With r2SCAN+rVV10//rev-vdW-DF2, we obtain for the reaction Rh(cod)(Cp)* + O* → Rh(cyclo[CCHCHCHCH])(cod)* + OH* on Rh(111) precovered with 7.6 O per nm² (1.57 nm² cell, cod: 1,5-cyclooctadiene) (remark: the same calculation in rev-vdW-DF2 missed its lab check on clean surfaces' barriers; the layer rearranges into a higher form than its reference, and a lower one may exist; the search may have missed a lower arrangement of the layer; the slab's lower magnetic state isn't used; the clean surface's cell may differ in width) an energy of the transition state less that on the clean surface, both relative to the gas of 0.56 eV.

Calculations on the reaction Ni(tmeda)Cl2* → Ni(CH3N(CH2)CH2CH2N(CH3)CH3)Cl2* + H* on Ni/Si-terminated NiSi(111) precovered with 2.6 Si per nm² (1.54 nm² cell, tmeda: tetramethylethylenediamine) with r2SCAN+rVV10//rev-vdW-DF2 (remark: the same calculation in rev-vdW-DF2 missed its lab check on clean surfaces' barriers; may be bound too weakly, as this method favours another spin; it binds differently on the clean surface) yield an energy of the transition state less that on the clean surface, both relative to the gas of 1.14 eV.

Calculations on the reaction Ru(dmbd)(CO)3* + O* → Ru(CO)3* + CH3C(CH2)C(CH2)(CH3)O* on Ru(0001) precovered with 7.5 O per nm² (1.59 nm² cell, dmbd: 2,3-dimethylbutadiene) with RPBE//rev-vdW-DF2 (remark: the barrier may be too high, as the path starts above the reactants' lowest state; only an estimate, as no saddle converged; the clean surface's cell may differ in width; the clean surface's value is doubtful) yield an energy of the transition state less that on the clean surface, both relative to the gas of 2.30 eV.

With RPBE//rev-vdW-DF2, we obtain for the dissociation of adsorbed SiH2Cl2 into adsorbed SiH2Cl and Cl on the Si-terminated C54-TiSi2(111) surface precovered with 3.7 N(CH3)2/nm² (supercell area of 1.36 nm²) (remark: the layer rearranges into a higher form than its reference, and a lower one may exist; it binds differently on the clean surface; the clean surface's value is doubtful) an energy of the transition state less that on the clean surface, both relative to the gas of 1.51 eV.

With optB88-vdW//rev-vdW-DF2, we obtain for decomposition of adsorbed Mo(CO)2 to adsorbed Mo(CO) and adsorbed CO on Mo(110) with 10.7 preadsorbed N atoms per nm² (supercell area of 1.12 nm²) (remark: the same calculation in rev-vdW-DF2 missed its lab check on clean surfaces' barriers; the layer has a lower arrangement that the search missed; the barrier may be too high, as the path starts above the reactants' lowest state; the surface itself rearranges; the layer rearranges into a higher form than its reference, and a lower one may exist; the clean surface's value is doubtful) an energy of the transition state less that on the clean surface, both relative to the gas of 2.14 eV.

With RPBE//rev-vdW-DF2, we obtain for the reaction Al(Me-amd)* → Al* + Me-amd* on Al-terminated θ-CuAl2(001) precovered with 10.9 Al per nm² (1.46 nm² cell, Me-amd: N,N'-dimethylacetamidinate) (remark: the saddle has no imaginary mode on a rigid slab; the surface itself rearranges) an energy of the transition state less that on the clean surface, both relative to the gas of -0.19 eV.

Calculations on *Ni(CO)4 → *Ni(CO)3 + *CO on NiAl(110) (Al/Ni-terminated, Ni precoverage 22.4 nm⁻²) (supercell area of 0.94 nm²) with r2SCAN+rVV10//rev-vdW-DF2 (remark: the same calculation in rev-vdW-DF2 missed its lab check on clean surfaces' barriers; may include the slab's own magnetism; it binds differently on the clean surface) yield an energy of the transition state less that on the clean surface, both relative to the gas of -2.37 eV.

With RPBE//rev-vdW-DF2, we obtain for the reaction Si2H6* → SiH3SiH2* + H* on Si-terminated CoSi2(111) precovered with 3.6 CO per nm² (supercell area of 1.12 nm²) (remark: the clean surface's value is doubtful; it binds differently on the clean surface) an energy of the transition state less that on the clean surface, both relative to the gas of 0.91 eV.

Calculations on NH3* dissociation into NH2* + H* on the Ir(111) surface at an acac coverage of 1.9 nm⁻² (1.61 nm² cell, acac: acetylacetonate) with rev-vdW-DF2 (remark: this method missed its lab check on clean surfaces' barriers; the clean surface's cell may differ in width) yield an energy of the transition state less that on the clean surface, both relative to the gas of -0.07 eV.

Calculations on the reaction RuCp2* → Ru(cyclo[CCHCHCHCH])(Cp)* + H* on Al-terminated RuAl(100) precovered with 22.3 Ru per nm² (supercell area of 1.61 nm²) with RPBE//rev-vdW-DF2 (remark: the barrier may be far too high, as the path may not begin at the reactant's lowest pose; the program warned about an electronic state; the search may have missed a lower arrangement of the layer; it binds differently on the clean surface) yield an energy of the transition state less that on the clean surface, both relative to the gas of -3.22 eV.

With optB88-vdW//rev-vdW-DF2, we obtain for the elementary reaction Si2H6* → SiH3SiH2* + H* on Si-terminated MoSi2(112) (tetragonal phase) at a preadsorbed Si coverage of 16.9 nm⁻² (supercell area of 1.24 nm²) (remark: the same calculation in rev-vdW-DF2 missed its lab check on clean surfaces' barriers; the layer has a lower arrangement that the search missed; the surface itself rearranges; counts from the reactant's rearranged layer; it binds differently on the clean surface) an energy of the transition state less that on the clean surface, both relative to the gas of -0.21 eV.